Calculated properties

Formula	Symmetry	Method	Result
MoFeNi2	I4/mmm	r2SCAN meta-GGA	interband part of Im ε(ω) at a photon energy of 0.5 eV 81; interband part of Im ε(ω) at a photon energy of 0.75 eV 57; interband part of Im ε(ω) at a photon energy of 1 eV 42; interband part of Im ε(ω) at a photon energy of 1.25 eV 33; interband part of Im ε(ω) at a photon energy of 1.5 eV 34; interband part of Im ε(ω) at a photon energy of 2 eV 33
Ti6Pb2O	No. 164	r2SCAN meta-GGA	interband part of Im ε(ω) at a photon energy of 0.5 eV 72; interband part of Im ε(ω) at a photon energy of 0.75 eV 50; interband part of Im ε(ω) at a photon energy of 1 eV 35; interband part of Im ε(ω) at a photon energy of 1.25 eV 30; interband part of Im ε(ω) at a photon energy of 1.5 eV 22; interband part of Im ε(ω) at a photon energy of 2 eV 17
InHfSe2	No. 160	r2SCAN+rVV10	interband part of Im ε(ω) at a photon energy of 3 eV 8.6; interband part of Im ε(ω) at a photon energy of 5 eV 8.4
Ti3TaC2	No. 166	r2SCAN meta-GGA	interband part of Im ε(ω) at a photon energy of 0.5 eV 33; interband part of Im ε(ω) at a photon energy of 0.75 eV 26; interband part of Im ε(ω) at a photon energy of 1 eV 26; interband part of Im ε(ω) at a photon energy of 1.25 eV 24; interband part of Im ε(ω) at a photon energy of 1.5 eV 23; interband part of Im ε(ω) at a photon energy of 2 eV 18
Mg4PdGa2	Cmmm	r2SCAN meta-GGA	interband part of Im ε(ω) at a photon energy of 3 eV 11; interband part of Im ε(ω) at a photon energy of 5 eV 4.4
Ru4Al3Si	No. 123	r2SCAN meta-GGA	interband part of Im ε(ω) at a photon energy of 3 eV 11; interband part of Im ε(ω) at a photon energy of 5 eV 6.8
Ta2WCr	No. 123	r2SCAN meta-GGA	interband part of Im ε(ω) at a photon energy of 0.5 eV 68; interband part of Im ε(ω) at a photon energy of 0.75 eV 38; interband part of Im ε(ω) at a photon energy of 1 eV 32; interband part of Im ε(ω) at a photon energy of 1.25 eV 25; interband part of Im ε(ω) at a photon energy of 1.5 eV 18; interband part of Im ε(ω) at a photon energy of 2 eV 18
Sr2PdAu7	P-4m2	r2SCAN meta-GGA	interband part of Im ε(ω) at a photon energy of 0.5 eV 38; interband part of Im ε(ω) at a photon energy of 0.75 eV 37; interband part of Im ε(ω) at a photon energy of 1 eV 38; interband part of Im ε(ω) at a photon energy of 1.25 eV 20; interband part of Im ε(ω) at a photon energy of 1.5 eV 16; interband part of Im ε(ω) at a photon energy of 2 eV 14